Simulation summary

AlSb in F-43m, +1.6% uniaxial strain along [110] / PET-MAD-S 1.6 (machine-learned potential) / lowest optical phonon at the zone centre (negative if imaginary): 299.8 cm⁻¹
MoRb₄S₄ in P4̄3m / DFT (PBEsol) / formation energy: -0.87 eV/atom
Ge₂O₆Sn in C2, +1.2% biaxial strain in the (001) plane / TPSS / electron effective mass: 0.42 m_e
Mg₃O₄Zn in Pm3̄m, at 20 GPa / r2SCAN meta-GGA / static dielectric constant: 9.2
GeHf₃O₈ in Immm / DFT (PBEsol) / density: 8.764 g/cm³ / mean distance to the nearest neighbour: 1.974 Å / lattice constant a: 6.263 Å / lattice constant b: 6.674 Å / lattice constant c: 6.674 Å / mean distance from the Ge site to its 6 nearest neighbours: 1.937 Å
ScIn2AlN4 in P4mm, +2.4% uniaxial strain along [110] / DFT (PBE) / electron effective mass: 0.13 m_e
Hf₂KO₆Sc in Amm2 / MACE-MPA-0 (machine-learned potential) (remark: without LO-TO splitting) / highest zone-center phonon: 782 cm-1
Mo₄Se₃Te₅ in Pm, at 2 GPa / rev-vdW-DF2 / volume: 22.8 Å³/atom
Ca₃Er₂Ge₈Ni₁₇ in Amm2 / DFT (PBE) / lattice constant a: 4.015 Å / lattice constant b: 25.05 Å / lattice constant c: 8.905 Å
NbAs in P-6m2 / r2SCAN meta-GGA / density of states within about 0.2 eV of the Fermi level: 0.185 states/eV per atom / shear modulus (Hill average): 104.1 GPa / Young's modulus (Hill average): 258.9 GPa / elastic constant C11: 238.5 GPa / elastic constant C12: 97.94 GPa / elastic constant C13: 133.7 GPa
CSi in P3m1, -3% biaxial strain in the (10-10) plane / PET-OMAD-S (machine-learned potential) / energy relative to the unstrained cell: 32.38 meV/atom / mean in-plane stress, positive in tension: -17.34 GPa
HfO₈Zr₃ in P4̄m2 / revPBE / volume: 11.8 Å³/atom
Hf₂S₆Zr in R3̄, +2% biaxial strain in the (0001) plane / SevenNet-0+D3(BJ) (machine-learned potential) / energy relative to the unstrained cell: 8.260 meV/atom / mean in-plane stress, positive in tension: 3.018 GPa
CuAu-ordered AlAs₂Ga, -1% biaxial strain in the (001) plane / DFT (PBEsol) / energy relative to the unstrained cell: 1.612 meV/atom / mean in-plane stress, positive in tension: -1.137 GPa
Ba₂ErNi₄O₈ in Cmmm / r2SCAN meta-GGA (remark: 4f levels left out) / calculated gap between filled and empty bands at the mesh's k-points, which can be wider than the band gap (0 if under 0.1 eV): 0.00 eV
GeO₄Si in P2₁/c, +1.5% uniaxial strain along [001] / DFT (PBEsol) / hole mass (harmonic mean over directions): 1.297 m_e / energy relative to the unstrained cell: 1.797 meV/atom / uniaxial stress, positive in tension: 4.768 GPa